Calculated properties

PBEsol gives the (101) surface plane of La4Ba2Sb3O2 in I4/mmm, #139 (slab thickness = 14.5 Å) an electron work function of 2.38 eV.